Calculated properties

DD-r²SCAN predicts that interstitial Fe in 4H-SiC [P63mc] (in its lowest form at each charge) (remark: not checked against measurements) has a minimum principal component of the elastic dipole tensor for q = 0 (positive = expansive) of 12.1 eV, a second-largest principal component of the elastic dipole tensor for charge state 0 (positive if the defect expands the lattice) of 15.2 eV and a maximum eigenvalue of the elastic dipole tensor Pij for q = 0 (positive = expansive) of 15.2 eV.

r²SCAN gives a Ti–vacancy defect pair (Ti_Hf–V_O) in ferroelectric orthorhombic hafnium dioxide (in its lowest form at each charge) (remark: the supercell may bias an open shell's anisotropy; not checked against measurements) a lowest principal value of the force dipole tensor at defect charge q = -1, Fermi level at the top of the valence band (positive when it dilates the crystal) of -5.6 eV, an elastic dipole tensor, middle principal component, q = -1, EF at VBM, positive if the defect expands the lattice of -4.8 eV and a largest principal value of the elastic dipole tensor in charge state -1 with the Fermi level at the VBM (positive for lattice expansion) of 0.1 eV.